Calculated properties

| compound | space group | case | theory | result | measured |
|---|---|---|---|---|---|
| molybdenum diselenide | Pa-3 | at 1.5 GPa | rev-vdW-DF2 | a-axis length 6.225 Å; crystal density 6.990 g/cm^3; average nearest-neighbor distance 2.570 Å; average distance from the Se site to its 3 nearest neighbors 2.570 Å | MoSe2 (hexagonal, P63/mmc) at ambient pressure: density = 6.9 g/cm³ (298 K) |
| CaAl2HfO6 | Imm2 | at 9 GPa | DFT-PBEsol | a-axis length 5.132 Å; lattice parameter b 7.278 Å; unit-cell edge length c 5.106 Å; crystal density 6.417 g/cm^3; average nearest-neighbor distance 1.914 Å; d_min(Hf–first shell) 2.053 Å | - |
| ordered Zr0.2Ti0.8N | R-3m | - | DFT-PBE | a-axis length 3.057 Å; unit-cell edge length c 37.45 Å; crystal density 5.797 g/cm^3; average nearest-neighbor distance 2.148 Å | - |
| FeCoB2 | I-4m2 | - | DFT-PBEsol | a-axis length 2.909 Å; unit-cell edge length c 14.57 Å; crystal density 7.346 g/cm^3; average nearest-neighbor distance 1.942 Å | - |
| Cd2HgS2Se | P3m1 | - | DFT-PBE | a-axis length 4.277 Å; unit-cell edge length c 20.93 Å; crystal density 5.694 g/cm^3; average nearest-neighbor distance 2.606 Å; d_min(Se–first shell) 2.653 Å; first-shell Se bond distance (max.) 2.691 Å | - |
| ordered In0.5Ga0.5AlO3 | R3 | +2% biaxial strain in the (0001) plane | DFT-PBE | a-axis length 5.185 Å; unit-cell edge length c 13.40 Å; crystal density 5.340 g/cm^3; average nearest-neighbor distance 1.960 Å; d_min(In–first shell) 2.121 Å; first-shell In bond distance (max.) 2.307 Å | - |
| ordered Ta0.75Nb0.25C | Pmm2 | - | DFT-PBE | a-axis length 3.054 Å; lattice parameter b 5.755 Å; unit-cell edge length c 5.293 Å; crystal density 12.20 g/cm^3; average nearest-neighbor distance 2.273 Å; d_min(Nb–first shell) 2.281 Å | - |
| Ag2CuAl | P3m1 | at 5 GPa | DFT (r2SCAN) | a-axis length 2.808 Å; unit-cell edge length c 8.648 Å; crystal density 8.609 g/cm^3; average nearest-neighbor distance 2.604 Å; average distance from the Al site to its 12 nearest neighbors 2.711 Å | - |